Simulation summary

Q: What does r²SCAN+rVV10 give for the (100) surface of Ga7AlSb8 (F-43m)?
A: The surface formation energy is 0.9 J/m².

Q: What does GGA-PBEsol give for the (001) surface of Ni₃B (Pnma) (no spin)?
A: The surface formation energy is 2.7 J/m².